compound  space group  case  theory  remark  substitutional energy [eV]
triclinic RhY3Si3  P-1, #2  Ag atom occupying a Rh lattice site (AgRh), 1/4 substitution  r²SCAN  -  1.81
tetragonal Ti4O5  I4/m, #87  H atom occupying an O lattice site (HO) (4-fold site), 1/20 substitution  r2SCAN+D3(BJ)  -  5.69
orthorhombic RhMn3Ti4  Pmmm, #47  Cu atom occupying a Mn lattice site (CuMn) (site 1 of 2), 1/12 substitution  MACE-MPA-0 (machine-learned potential)  -  0.59
monoclinic CuIr5MoW5  Pm, #6  Ta atom occupying a W lattice site (TaW) (site 5 of 5), 1/10 substitution  MS0  doubtful: it includes the strain energy of another functional's geometry  -0.53
orthorhombic inverse perovskite Sr3SiO  -  Sn atom occupying a Si lattice site (SnSi), 1/8 substitution  LDA  doubtful: it includes the strain energy of another functional's geometry  -0.84
ordered Mg₀.₅Zn₀.₅O  #51  boron-on-zinc substitution (site 1 of 2), 1 in 8  HSE06  doubtful: it includes the strain energy of another functional's geometry  2.79
monoclinic Tl2NaKBr4  P2/m, #10  Pb atom occupying a Tl lattice site (PbTl) (site 1 of 2), 1/8 substitution  BLYP  doubtful: it includes the strain energy of another functional's geometry  1.72
tetragonal Ga3PAsSb  P-4m2, #115  Sn atom occupying an As lattice site (SnAs), 1/4 substitution  r²SCAN  doubtful  1.52